Within r²SCAN, Cs₂BiClF₄ (Amm2) is found to have a magnetic moment of 0.00 μB/atom.
Within HSE06, plumbous fluoride (Fm3̄m) is found to have a computed energy band gap of 5.71 eV. Experiment gives PbF2 (Fm-3m) a band gap of 5.0 eV (cubic).
TlPaOBr₄ (C2/m) was studied in rev-vdW-DF2, where its magnetic moment equals 0.00 μB/atom.
Within r²SCAN, W₃NiB₃H (Cmcm) is found to have a magnetic moment of 0.00 μB/atom.
B1 lanthanum monoantimonide was studied in PBE, where its magnetic moment equals 0.00 μB/atom.
LiScIr₂ (Fm3̄m) was studied in PBE, where its density ρ equals 12.20 g/cc, its E_coh equals 5.56 eV atom⁻¹ and its density of states at the Fermi level equals 0.50 per eV per atom.
Within r2SCAN+rVV10, K₄MnTe₂Cl₂ (P4₂/mmc) is found to have a formation energy per atom of -1.58 eV atom⁻¹.
Within DD-r2SCANH with spin-orbit coupling, BaBeI₄ (P4/nbm) is found to have a smallest vertical gap relative to the band gap E_g, both from DD-r2SCANH of 0.00 eV.
Within r²SCAN, LiTlCoS₂ (Cccm) is found to have a magnetic moment of 0.00 μB/atom.
Within r²SCAN, CaLaAg (Pnma) is found to have a density ρ of 5.24 g/cc, an energy relative to competing phases of 60 meV/atom, an E_coh of 3.11 eV atom⁻¹ and a density of states at the Fermi level of 0.67 per eV per atom.
Li₂FeO₃ (P1̄) was studied in r2SCAN+U, where its site magnetic moment (max.) equals 3.24 Bohr magnetons, its saturation magnetization equals 0.00 T and its magnetic energy difference ΔE = E_other − E_FM (lowest-energy other order) equals -58 meV per magnetic atom.
TlAlTi₂O₆ (Immm) was studied in r2SCAN+rVV10, where its elastic shear modulus equals 31 GPa and its Young's modulus equals 83.2 GPa.